r2SCAN with half a core hole gives an O atom (neighbours Ga at 1.83 Å (which has 4 O), Zn at 1.92 Å (4 O), In at 2.17 Å (5 O), In at 2.63 Å (6 O); 2.9 Å from the defect) at an O vacancy (charge +2; the missing O was bonded to 2 In and 1 Ga; nearest metals In at 2.3 Å, Ga at 2.4 Å, In at 2.4 Å, In at 2.7 Å and Ga at 3.5 Å) in amorphous multicomponent oxide with In, Ga and Zn cations in a mole ratio of 2:1:1 (broadening width 1 eV, energies corrected to reproduce the experimental peak in ZnO) (remark: such values missed their lab check; a learned potential made the glass; includes a lasting rearrangement of the glass) an onset of the O K-edge absorption (where the cross-section reaches 0.25 Mb) of 531.90 eV, a centroid of the O K-edge absorption (over 528 to 548 eV) of 538.82 eV, a peak energy of the O K-edge absorption (1st of 2 peaks) of 536.0 eV and a peak energy of the O K-edge absorption (2nd of 2 peaks) of 537.9 eV.

r2SCAN+rVV10 gives Rh adatom (single) on Rh(111), top layer Rh_3Mn in composition (remark: not checked against measurements; the program warned about an electronic state; the added element's arrangement is assumed) a hopping diffusion barrier in the easiest direction of 0.413 eV.

DD-RSH-CAM gives a Re_Al center in wurtzite aluminum nitride a distance from the Re atom to its nearest neighbour, N (charge +4) of 1.80 Å, a displacement of the Re atom from the lattice site (charge +4) of 0.03 Å, a distance from the Re atom to its nearest neighbour, N (charge +3) of 1.84 Å, a displacement of the Re atom from the lattice site (charge +3) of 0.07 Å, a distance from the Re atom to its nearest neighbour, N (charge +2) of 1.90 Å and a displacement of the Re atom from the lattice site (charge +2) of 0.11 Å.

ωB97M-V//ωB97X-D3(BJ) predicts that dissociative electron attachment to gas-phase W(CO)(NO) forming NO⁻ and W(CO) (remark: not checked against measurements; unsure, as CCSD(T) disagrees; a ground state's spin is unsure) has a thermochemical threshold energy at 0 K of 3.03 eV.

B3LYP-D4/C-PCM with no outer waters predicts that the aqueous species MoO3(C9H6NO)(OH)²⁻ (distorted octahedral, singlet, ligand bound by 1 phenolic O and 1 ring N; ligand, in any protonation state: 8-hydroxyquinolinate) has a bond length from Mo to the ligand's phenolic O of 2.208 Å, a bond length from Mo to the ligand's ring N of 2.409 Å, a shortest bond length from Mo to oxo of 1.754 Å, a longest bond length from Mo to oxo of 1.769 Å and a bond length from Mo to hydroxide of 2.107 Å.

DD-PBE0 gives the N_O defect in amorphous InGaZnO4 with a low mass density of 5.24 g cm⁻³ (threefold O site in the pristine host, with Ga at 1.91 Å, Zn at 1.95 Å and In at 2.17 Å) (remark: a learned potential made the glass; not checked against measurements, and a related check on crystals missed; a single hole may be bound too weakly; one site in one model) a transition level below conduction band (+1/0) of 2.38 eV, a transition level below conduction band (0/-1) of 1.59 eV, a transition level above valence band (+1/0) of 1.54 eV and a transition level above valence band (0/-1) of 2.33 eV.

optB88-vdW//r2SCAN+rVV10 predicts that the reaction O-H* + SiHCl3 → O-SiCl3* + H2 on amorphous Al2O3 with 7.2 OH per nm² (1.11 nm² cell) (remark: r2SCAN+rVV10 missed its lab check on barriers; a higher saddle may lie on the way; includes a surface proton's move; one patch of a glass that a learned potential made; other bonds change too; the slab has a lower form) has an activation barrier (from the adsorbed state) of 0.69 eV.

r2SCAN ΔSCF gives the O atom (of those within 4 Å) whose 1s level changes most at an O vacancy holding one H (charge -1; with two electrons trapped on metals) in amorphous multicomponent oxide with In, Ga and Zn cations in a mole ratio of 4:1:1 (remark: not checked against measurements; a learned potential made the glass; without the cell's charged background, about 0.2 eV higher per unit of positive charge; most sites may ionize in a larger cell; some sites aren't minima in HSE06; some sites include a lasting rearrangement of the glass; most sites are probably less stable than at charge +1) a core-level O 1s binding-energy shift (relative to its element's mean in the defect-free film, mean over 10 sites) of -0.41 eV, a core-level O 1s binding-energy shift (relative to its element's mean in the defect-free film, lowest of 10 sites) of -0.96 eV and a core-level O 1s binding-energy shift (relative to its element's mean in the defect-free film, highest of 10 sites) of 0.13 eV.

PBE0-D3(BJ) gives gaseous [PbMe2]2 a dipole moment of 0.54 D, a HOMO energy of -6.04 eV, a theoretical HOMO-LUMO gap of 4.33 eV, a zero-point energy of 369.6 kJ/mol, a standard entropy at 298 K of 508 J/(mol K) and a harmonic wavenumber of the strongest infrared band of 574 cm-1.

r2SCAN+rVV10 on rev-vdW-DF2 geometries predicts that an ordered monolayer of the phosphonic acid C2H7O3P (R-PO(OH)2 → RPO3H* + ½ H2, R = ethyl) on unmodified copper (111) (molecules packed at 5.21 per nm², 2 to a cell) (remark: this kind of calculation missed its lab check; such changes were mostly too negative) has a change in work function on coating of -1.28 eV.

rev-vdW-DF2//r2SCAN+rVV10 predicts that the reaction AlCl3 → AlCl2* + Cl* at a full inhibitor layer of (dimethylamino)trimethylsilane (bound by SiMe3(NMe2) → SiC5H14N* + ½ H2; 1.9 per nm²), less one molecule per cell, on bare Ru(0001) (1.57 nm² cell) (remark: not checked against measurements) has a reaction energy (from the separated reactants to the adsorbed products) of -2.83 eV.

LAK on r2SCAN geometries predicts that an O atom (bonded to 1 In and 2 Ga; 3.52 Å from the defect) at an O vacancy holding one H (charge -1; as H on metal; the missing O was bonded to 3 Ga; nearest metals Ga at 1.9 Å, Ga at 2.0 Å, Ga at 2.6 Å, Ga at 3.2 Å and Ga at 3.4 Å) in amorphous In-Ga oxide (In:Ga = 1:5) (remark: such values missed their lab check; a learned potential made the glass; metals trap two of the electrons, and in HSE06 such forms are almost never as stable as charge +1; the sign means little, as η is near 1) has a quadrupole coupling C_Q of ¹⁷O of -4.27 MHz.

r2SCAN+rVV10 predicts that the reaction Si-O + HF → Si-F + H-O of one molecule with one Si-O bond in amorphous-phase Si4O5N2 (at one 1.65 Å bond picked for a low product, with the attacked Si bonded to 2 O and 2 N, and the leaving O to 2 Si at an angle of 91° to the bond, with the molecule beside it, before it reacts) (remark: a learned potential made the glass) has a Bader charge of the attacked Si of 3.12 e, a Bader charge of the leaving O of -1.61 e, a Bader charge of the molecule's F of -0.81 e and a Bader charge of the transferred H of 0.74 e.

rev-vdW-DF2//r2SCAN+rVV10 predicts that adsorbed N2H4 on the hydroxylated (-111) surface of monoclinic HfO2, with 2.3 terminal and 2.3 bridging OH groups per nm² (molecular adsorption, coverage 0.76 nm⁻²) (remark: not checked against measurements) has an adsorption energy (negative if bound) of -1.59 eV.

scalar-relativistic ωB97M-V gives a single gas-phase pair of neutral Zn and Mo atoms (lowest state found, referenced to the free atoms) (remark: not checked against measurements) an interaction energy (1.3 Å apart) of 37.19 eV, an interaction energy (1.4 Å apart) of 24.92 eV, an interaction energy (1.5 Å apart) of 17.02 eV, an interaction energy (1.6 Å apart) of 11.68 eV, an interaction energy (1.8 Å apart) of 5.483 eV and an interaction energy (2 Å apart) of 2.341 eV.

r2SCAN+rVV10 gives Ta(NtBu)(NEt2)3 adsorbed on bare Si(100), with buckled dimers (p(2×2)) (coverage 0.42 per nm², reacted: split into TaC12H29N3 (on Si) and C4H10N (on Si), 1 Ta-N bond opened) (remark: this method missed its lab check; other products may be lower) a reactive adsorption energy from the gas (negative if exothermic) of -3.86 eV.

DFT-LDA gives vacancy-compensated Sc-doped Pca2₁ ZrO2, Sc on 6.25% of cation sites and vacancies on 1.56% of O sites ((111) layer strained biaxially by +1%, random alloy modelled by a single Zr30Sc2O63 SQS, no domain walls, long axis as 1 and polarization direction as 3, fluorite taken as the nonpolar reference) (remark: not checked against measurements) an elastic constant C11 of 364 GPa, an elastic constant C22 of 381 GPa, an elastic constant C33 of 380 GPa, an elastic constant C23 of 130 GPa, an elastic constant C13 of 117 GPa and an elastic constant C12 of 149 GPa.

HSE06 ΔSCF on r2SCAN+rVV10 geometries predicts that a C atom (in C6H19N3Sb; bonded to 3 H and N; C-N 1.45 Å; one of 4 alike) of reacted Sb(NMe2)3 (turned into C6H19N3Sb (with H from the slab, on O)) on α-cristobalite SiO2(101) with 4.9 single silanols per nm² (coverage 0.61 per nm²) (remark: its lab check passed, but had no case like this; other products may be lower; less sure, as electrons probably drifted into a level that the hole pulls down) has a core-level C 1s binding energy (from the vacuum level of the adsorbate-free surface, calibrated to one measured line) of 291.29 eV.

r2SCAN meta-GGA gives a Zn atom (bonded to 5 O; 3.45 Å from the defect) at an O vacancy holding one H (charge +1; as H on metal; the missing O was bonded to 2 In and 1 Ga; nearest metals Ga at 1.7 Å, In at 2.2 Å, In at 2.3 Å, Zn at 2.7 Å and Zn at 3.5 Å) in amorphous multicomponent oxide with In, Ga and Zn cations in a mole ratio of 4:2:3 (remark: such values missed their lab check; a learned potential made the glass; the sign means little, as η is near 1) a quadrupole coupling C_Q of ⁶⁷Zn of 14.5 MHz and a field-gradient asymmetry η of 0.94.

RPBE at r2SCAN's lattice predicts that a C_i center in 4H-silicon carbide (4H polytype, charge state +2, point group Cs) has a bond length C-C (at the defect) of 1.278 Å.

r2SCAN + Boltzmann transport with a constant mean free path predicts that AgMo6Se8 in R-3 (r2SCAN structure) (remark: this method missed its lab check) has an ordinary weak-field Hall coefficient at 295 K (negative if electron-like) (field along a) of -1.66 ×10⁻¹⁰ m³/C, an ordinary weak-field Hall coefficient at 295 K (negative if electron-like) (field along c) of -6.15 ×10⁻¹⁰ m³/C and an ordinary weak-field Hall coefficient at 295 K (negative if electron-like) (averaged over directions) of -3.16 ×10⁻¹⁰ m³/C.

optB88-vdW on rev-vdW-DF2 geometries predicts that an ordered monolayer of the alkyne C14H26 (R-C≡CH → RCC* + ½ H2, R = dodecyl) on unmodified TiN (100) surface (molecules packed at 3.74 per nm², 1 to a cell) (remark: this kind of calculation missed its lab check; such changes were mostly too negative; noisy by about 0.05 eV) has a change in work function on coating of 0.73 eV.

HSE06 on r2SCAN geometries gives a Ga atom (bonded to 5 O; to 4 O without the defect; 2.88 Å from the defect) at interstitial H (charge -1; as a hydroxyl; nearest metals Ga at 2.3 Å, Ga at 2.4 Å, Ga at 2.4 Å, Ga at 2.9 Å and Ga at 3.0 Å) in amorphous Ga-Zn mixed oxide with a molar Ga-to-Zn ratio of 5:1 (remark: such values missed their lab check; a learned potential made the glass; metals trap two of the electrons, and in HSE06 such forms are almost never as stable as charge +1) a quadrupole coupling C_Q of ⁷¹Ga of -8.7 MHz.

ωB97X-D3(BJ) predicts that gaseous Mo(EtCp)⁺ (triplet, rearranged, cation of: (ethylcyclopentadienyl)molybdenum) has a shortest Mo-C distance of 2.091 Å.